Simulation summary

[r2SCAN] amorphous InGaZnO4 quenched at 3 K/ps, 11 non-hydroxyl O atoms (those within 4 Å of the defect) at interstitial H (charge +1; as a hydroxyl; nearest metals In at 2.6 Å, In at 2.6 Å, In at 2.6 Å, Zn at 2.7 Å and Zn at 3.0 Å) (remark: not checked against measurements; a learned potential made the glass; without the cell's charged background, about 0.2 eV higher per unit of positive charge): average initial-state O 1s core-level binding energy shift relative to the same atoms in the defect-free structure = 0.07 eV
[r2SCAN] amorphous Ga-Zn oxide (Ga:Zn = 1:1), 90 O atoms, defect-free, quenched sample 7 (remark: not checked against measurements; a learned potential made the glass): average initial-state chemical shift in O 1s binding energy for the 35 atoms coordinated to 2 Ga and 1 Zn, with respect to the mean over all oxygen atoms = 0.02 eV, average initial-state chemical shift in O 1s binding energy for the 11 atoms coordinated to 2 Ga and 2 Zn, with respect to the mean over all oxygen atoms = 0.12 eV, mean initial-state O 1s BE shift of the 9 atoms with 3 Ga nearest neighbors (vs. the overall O mean) = 0.14 eV, average initial-state chemical shift in O 1s binding energy for the 16 atoms coordinated to 1 Ga and 2 Zn, with respect to the mean over all oxygen atoms = -0.33 eV, average initial-state chemical shift in O 1s binding energy for the 15 atoms coordinated to 1 Ga and 3 Zn, with respect to the mean over all oxygen atoms = 0.18 eV, mean initial-state O 1s BE shift of the 4 atoms with 4 Zn nearest neighbors (vs. the overall O mean) = -0.21 eV